First-principles data

Q: What does r2SCAN+rVV10 give for an N atom (in C10H23MoN3; bonded to C and Mo; accepting an H bond from O; one of 2 alike) of the adsorbed product of the step O-Mo(NtBu)2(NMe2)* + O → O-Mo(NtBu)2(NMeCH2)* + OH (earlier: Mo(NtBu)2(NMe2)2 binds at O-H and loses NMe2 as HNMe2) on (101) face of alpha-cristobalite SiO2 carrying 4.9 hydroxyls per square nanometre as single silanols (coverage 0.61 per nm²) (remark: the product may have lower forms)?
A: The N–C bond length is 1.45 Å, the N–Mo bond length is 1.78 Å, the accepted H-bond length (H···acceptor, O donor) is 1.75 Å and the vertical distance above the highest heavy atom of the adsorbate-free surface is 1.8 Å.